Computed values

GGA-PBEsol run on Pd₂CuSn₄ [R3̄m], (101̄1) face, 11.0 Å film finished: specific surface energy = 0.79 J m-2
GGA-PBEsol run on Zr6InC [R-3], (11-20) surface, 4.3 Å film finished: specific surface energy = 1.74 J m-2
LDA run on LiTiFePt [F4̄3m], (110) face, 4.2 Å film (remark: doubtful: it includes the strain energy of another functional's geometry) finished: specific surface energy = 1.95 J m-2
r2SCAN+rVV10 run on ZrCoC [P6̄2m], (101̄0) face, 5.1 Å film finished: specific surface energy = 2.74 J m-2
HSE run on MnIr₂Al₃ [P4/mmm], (110) face, 8.3 Å film (remark: doubtful: it includes the strain energy of another functional's geometry) finished: specific surface energy = 1.78 J m-2
SevenNet-l3i5 (machine-learned potential) run on IrBi₂ [C2/m], (001) face, 5.8 Å film (remark: doubtful: the cells may differ in a second way, such as a distortion that only some of them made, so their differences needn't come from the stated change) finished: specific surface energy = 0.10 J m-2
HISS run on CuSn₂GaO₄ [C2/m], (100) face, 5.6 Å film (remark: doubtful: it includes the strain energy of another functional's geometry) finished: specific surface energy = 0.21 J m-2
GGA-PBEsol run on LaY2Sc2 [P4/mbm], (101) surface, 11.5 Å film finished: specific surface energy = 1.12 J m-2
r²SCAN run on RbSrSb [P4/nmm], (101) face, 9.3 Å film finished: specific surface energy = 0.32 J m-2
r²SCAN run on Mg2TaN3 [C2/m], (010) surface, 4.6 Å film finished: specific surface energy = 3.76 J m-2
r²SCAN run on Sc₄C₂F [R3̄m], (112̄0) face, 6.6 Å film finished: specific surface energy = 1.75 J m-2
PBEsol+D3 run on BaMgO₂ [P4/nmm], (100) face, 9.8 Å film (remark: doubtful: it includes the strain energy of another functional's geometry) finished: specific surface energy = 1.17 J m-2
r²SCAN run on Nb2WMo6 [C2/m], (100) surface, 12.1 Å film finished: specific surface energy = 3.21 J m-2
MACE-MPA-0 (machine-learned potential) run on ZrTiNi2Ge2 [R3m], (11-20) surface, 8.1 Å film finished: specific surface energy = 1.81 J m-2
r²SCAN run on Pb₄SSe₂Te [P4/mmm], (110) face, 15.4 Å film (remark: doubtful) finished: specific surface energy = 0.13 J m-2
r²SCAN run on HfZr3CN3 [P4mm], (110) surface, 6.9 Å film finished: specific surface energy = 1.58 J m-2
PBEsol+SOC run on hexagonal Laves phase Be₂Re, (101̄0) face, 7.5 Å film (remark: doubtful: it includes the strain energy of another functional's geometry) finished: specific surface energy = 3.94 J m-2
MACE-MPA-0 (machine-learned potential) run on Pd₂AuAg₂In₂ [C2/m], (100) face, 13.7 Å film finished: specific surface energy = 0.82 J m-2
r2SCAN+SOC run on CaLaAuZn [F-43m], (110) surface, 10.3 Å film finished: specific surface energy = 0.80 J m-2
HSE run on TlCuF3 [I4/mcm], (100) surface, 5.9 Å film (remark: doubtful: it includes the strain energy of another functional's geometry) finished: specific surface energy = 0.17 J m-2
LDA run on SrNi₂Si₂ [I4/mmm], (101) face, 7.5 Å film (remark: doubtful: it includes the strain energy of another functional's geometry) finished: specific surface energy = 1.45 J m-2
PET-OMat-S (machine-learned potential) run on Mg₄PdBi [C2/c], (001) face, 7.9 Å film finished: specific surface energy = 0.73 J m-2
PET-OMAD-S (machine-learned potential) run on Hf5TaC6 [C2/m], (010) surface, 14.6 Å film finished: specific surface energy = 3.54 J m-2
MACE-MPA-0 (machine-learned potential) run on Ba6Pd2Zn [P-31m], (11-20) surface, 3.9 Å film finished: specific surface energy = 0.33 J m-2